DFT results

Al2PtHf2 [P4/mbm]
functional: OFR2
density of electronic states g(E) within roughly 0.4 eV on either side of the Fermi level: 0.399 states/eV per atom

Cu2LaSrSb2 [P-3m1], Ca_La, 1 out of 4
functional: TM
density of electronic states g(E) within roughly 0.4 eV on either side of the Fermi level: 0.398 states/eV per atom

Au5Y4La (1 1 0) surface [P4/mmm], 10.0-Å-thick slab
functional: r²SCAN+SOC
remark: doubtful
density of electronic states g(E) within roughly 0.2 eV on either side of the Fermi level: 0.799 states/eV per atom

Al2InAs3 [P1], neutral Al_In (site 2 of 2), pure-element reservoirs, 24-atom supercell
functional: PET-OMat-S+D3(BJ) (machine-learned potential)
defect formation enthalpy ΔHf: -0.56 eV

Sc5NO5 (1 0 0) surface [C2/m], 14.0-Å-thick slab
functional: HISS
vacuum work function: 2.51 eV

LaCa6Te8 [I4/mmm]
functional: HSEsol
density of electronic states g(E) within roughly 0.4 eV on either side of the Fermi level: 0.345 states/eV per atom

Rh3Al4 [R-3m], (0001) surface, 6.7 Å film
functional: GGA-PBEsol
density of electronic states g(E) within roughly 0.2 eV on either side of the Fermi level: 0.506 states/eV per atom

PtFe2Ta [I-4m2]
functional: GGA-PBEsol
density of electronic states g(E) within roughly 0.2 eV on either side of the Fermi level: 0.828 states/eV per atom
⟨vF⟩: 2.984 10⁵ m/s
near-EF spin polarization: -49.78 %
GH: 78.42 GPa
E_Hill: 211.8 GPa
single-crystal elastic constant C11: 282.2 GPa

Ag2H2F5 (1 0 0) surface [Immm], 5.3-Å-thick slab
functional: r2SCAN meta-GGA
specific surface energy: 0.40 J m⁻²

SnPtBaGe2 [I4mm]
functional: GGA-PBEsol
density of electronic states g(E) within roughly 0.4 eV on either side of the Fermi level: 0.355 states/eV per atom

Bi2Pt [P-3m1]
functional: GGA-PBEsol
cell parameter a: 4.070 Å
unit-cell parameter c: 5.519 Å

Sn2Ca4N, slab cut parallel to the (001) plane, thickness ≈ 7 Å, indices referred to the ordered cell
functional: MS-PBEl
vacuum work function: 3.09 eV